DFT results

When CaYbAsBr [R3m] is calculated with r2SCAN+rVV10, the absorption cross section per unit volume of a small sphere in water from 400 to 700 nm is 6.8 μm²/μm³ and the absorption cross section per unit volume of a small sphere in water from 700 to 1350 nm is 4.6 μm²/μm³.
When yttrium barium cuprate [Pmmm] is calculated with r²SCAN, the absorption cross section per unit volume of a small sphere in water from 400 to 700 nm is 21 μm²/μm³ and the absorption cross section per unit volume of a small sphere in water from 700 to 1350 nm is 13 μm²/μm³.
We ran r²SCAN on Hf3Ti [Pmm2] and found that its absorption cross section per unit volume of a small sphere in water from 400 to 700 nm is 12 μm²/μm³ and its absorption cross section per unit volume of a small sphere in water from 700 to 1350 nm is 4.1 μm²/μm³.
We ran r²SCAN on Zr2RhAl3 [P63/mmc] and found that its absorption cross section per unit volume of a small sphere in water from 400 to 700 nm is 15 μm²/μm³ and its absorption cross section per unit volume of a small sphere in water from 700 to 1350 nm is 5.2 μm²/μm³.
When ScHf2NiCu2Al3 [Amm2] is calculated with r²SCAN, the absorption cross section per unit volume of a small sphere in water from 400 to 700 nm is 15 μm²/μm³ and the absorption cross section per unit volume of a small sphere in water from 700 to 1350 nm is 6.0 μm²/μm³.
When Pt8B2P [C2/m] is calculated with r²SCAN, the absorption cross section per unit volume of a small sphere in water from 400 to 700 nm is 13 μm²/μm³ and the absorption cross section per unit volume of a small sphere in water from 700 to 1350 nm is 4.9 μm²/μm³.
We ran r²SCAN on Ba4AuZn3 [Pmm2] and found that its absorption cross section per unit volume of a small sphere in water from 400 to 700 nm is 36 μm²/μm³ and its absorption cross section per unit volume of a small sphere in water from 700 to 1350 nm is 6.4 μm²/μm³.
When HfPdPtAu [I-4m2] is calculated with r²SCAN, the absorption cross section per unit volume of a small sphere in water from 400 to 700 nm is 9.7 μm²/μm³ and the absorption cross section per unit volume of a small sphere in water from 700 to 1350 nm is 4.3 μm²/μm³.
When PdPt3Zn [P2_1/m] is calculated with r²SCAN, the absorption cross section per unit volume of a small sphere in water from 400 to 700 nm is 16 μm²/μm³ and the absorption cross section per unit volume of a small sphere in water from 700 to 1350 nm is 3.4 μm²/μm³.
When BaSr2As6 [Cmmm] is calculated with r2SCAN+rVV10, the absorption cross section per unit volume of a small sphere in water from 400 to 700 nm is 14 μm²/μm³ and the absorption cross section per unit volume of a small sphere in water from 700 to 1350 nm is 11 μm²/μm³.
We ran r²SCAN on Ca3AgO4 [Pm-3m] and found that its absorption cross section per unit volume of a small sphere in water from 400 to 700 nm is 4.4 μm²/μm³ and its absorption cross section per unit volume of a small sphere in water from 700 to 1350 nm is 43 μm²/μm³.
We ran r²SCAN on Nb4SnB2P [P-6m2] and found that its absorption cross section per unit volume of a small sphere in water from 400 to 700 nm is 11 μm²/μm³ and its absorption cross section per unit volume of a small sphere in water from 700 to 1350 nm is 4.1 μm²/μm³.
When Sc2SnS [R-3m] is calculated with r²SCAN, the absorption cross section per unit volume of a small sphere in water from 400 to 700 nm is 22 μm²/μm³ and the absorption cross section per unit volume of a small sphere in water from 700 to 1350 nm is 4.7 μm²/μm³.
When L21 HoCu2In is calculated with r²SCAN, the absorption cross section per unit volume of a small sphere in water from 400 to 700 nm is 17 μm²/μm³ and the absorption cross section per unit volume of a small sphere in water from 700 to 1350 nm is 6.6 μm²/μm³.
When Y4As3Te [Pmmm] is calculated with r2SCAN+rVV10, the absorption cross section per unit volume of a small sphere in water from 400 to 700 nm is 9.8 μm²/μm³ and the absorption cross section per unit volume of a small sphere in water from 700 to 1350 nm is 10 μm²/μm³.
When In12Bi3Sb [P4/mmm] is calculated with r2SCAN+rVV10, the absorption cross section per unit volume of a small sphere in water from 400 to 700 nm is 7.2 μm²/μm³ and the absorption cross section per unit volume of a small sphere in water from 700 to 1350 nm is 1.5 μm²/μm³.
When Ru2AlSn [Fm-3m] is calculated with r²SCAN, the absorption cross section per unit volume of a small sphere in water from 400 to 700 nm is 13 μm²/μm³ and the absorption cross section per unit volume of a small sphere in water from 700 to 1350 nm is 13 μm²/μm³.
When L21 PrAg2In is calculated with r²SCAN, the absorption cross section per unit volume of a small sphere in water from 400 to 700 nm is 17 μm²/μm³ and the absorption cross section per unit volume of a small sphere in water from 700 to 1350 nm is 6.2 μm²/μm³.
We ran r2SCAN+rVV10 on Th2Ga2Te [R-3m] and found that its absorption cross section per unit volume of a small sphere in water from 400 to 700 nm is 17 μm²/μm³ and its absorption cross section per unit volume of a small sphere in water from 700 to 1350 nm is 6.1 μm²/μm³.
When CaMgZn2Ga2 [P-3m1] is calculated with r²SCAN, the absorption cross section per unit volume of a small sphere in water from 400 to 700 nm is 12 μm²/μm³ and the absorption cross section per unit volume of a small sphere in water from 700 to 1350 nm is 5.6 μm²/μm³.
When Sc2RuIn2 [I4/mmm] is calculated with r²SCAN, the absorption cross section per unit volume of a small sphere in water from 400 to 700 nm is 12 μm²/μm³ and the absorption cross section per unit volume of a small sphere in water from 700 to 1350 nm is 3.1 μm²/μm³.
When Ba2Mg4InSi3 [P-4m2] is calculated with r²SCAN, the absorption cross section per unit volume of a small sphere in water from 400 to 700 nm is 11 μm²/μm³ and the absorption cross section per unit volume of a small sphere in water from 700 to 1350 nm is 7.8 μm²/μm³.
When NiPdBi2 [P-3m1] is calculated with r²SCAN, the absorption cross section per unit volume of a small sphere in water from 400 to 700 nm is 15 μm²/μm³ and the absorption cross section per unit volume of a small sphere in water from 700 to 1350 nm is 3.6 μm²/μm³.
When CaPt2Au10 [Fmmm] is calculated with r²SCAN, the absorption cross section per unit volume of a small sphere in water from 400 to 700 nm is 20 μm²/μm³ and the absorption cross section per unit volume of a small sphere in water from 700 to 1350 nm is 4.9 μm²/μm³.